Within PBEsol, the Li-Ti-Zn-Al compound LiTi2Zn2Al (P4/mmm) is found to have a ρ of 4.88 g cm⁻³ and a Fermi-level density of states of 0.62 per eV per atom.
Within HSE06, N1 P1 Th1 (Cmcm) is found to have a ρ of 8.31 g cm⁻³.
potassium aluminum tetrafluoride (KAlF4) (P21/c) was studied in r2SCAN, where its ρ equals 3.04 g cm⁻³ and its cohesive energy equals 4.98 eV atom⁻¹.
As1 I1 O7 Te1 (Pc) was studied in r²SCAN+D4, where its ρ equals 5.10 g cm⁻³.
Li3VO4 (I-42m) was studied in r2SCAN, where its ρ equals 2.69 g cm⁻³, its energy above the convex hull of competing phases equals 17 meV atom⁻¹ and its cohesive energy equals 5.13 eV atom⁻¹.
Within r²SCAN+rVV10, K4Sn23 (I-43m) (no spin) is found to have a ρ of 5.15 g cm⁻³, a cohesive energy of 3.20 eV atom⁻¹ and a Fermi-level density of states of 0.335 per eV per atom.
AgZn2InTe4 (silver zinc indium telluride) (Pmn21) was studied in r²SCAN+rVV10, where its ρ equals 5.85 g cm⁻³, its energy above the convex hull of competing phases equals 12 meV atom⁻¹ and its cohesive energy equals 2.82 eV atom⁻¹.
Within r2SCAN, niobium mononitride (NbN) (P-62m) is found to have a ρ of 7.75 g cm⁻³, an energy above the convex hull of competing phases of -103 meV atom⁻¹, a cohesive energy of 6.95 eV atom⁻¹ and a Fermi-level density of states of 0.12 per eV per atom. In experiments on NbN (NaCl type, Fm-3m), the cohesive energy is 7.49 eV per atom. In experiments on NbN (hexagonal), the density is 8.4 g/cm³.